Task: estimate the r²SCAN result for monoclinic NaNbN<sub>2</sub> (No. 14).
Answer: shear modulus 74 GPa and Young's modulus 168 GPa

Q: What does r2SCAN+rVV10 give for roquesite (copper indium sulfide)?
A: The shear modulus is 26 GPa and the Young's modulus is 71 GPa.

Q: What does GGA-PBEsol give for tetragonal Pr<sub>2</sub>Y<sub>3</sub>Pt<sub>2</sub>Bi (No. 121)?
A: The shear modulus is 21 GPa and the Young's modulus is 55 GPa.

Task: estimate the r²SCAN result for hexagonal TiRe<sub>5</sub>N<sub>3</sub> (No. 186).
Answer: shear modulus 241 GPa and Young's modulus 599 GPa

Q: What does r²SCAN give for rhombohedral NaZr<sub>2</sub>(AsO<sub>4</sub>)<sub>3</sub> (sodium zirconium arsenate) (No. 167)?
A: The shear modulus is 41 GPa and the Young's modulus is 106 GPa.

Task: estimate the r2SCAN+U+rVV10 result for WSiO5 (P4/n).
Answer: shear modulus 64 GPa and Young's modulus 143 GPa

Q: What does r²SCAN give for hexagonal Be<sub>2</sub>AlCN (No. 194)?
A: The shear modulus is 168 GPa and the Young's modulus is 397 GPa.

Q: What does r2SCAN+U+rVV10 give for rhombohedral NiMoO<sub>4</sub> (nickel molybdate) (No. 148)?
A: The shear modulus is 33 GPa and the Young's modulus is 82 GPa.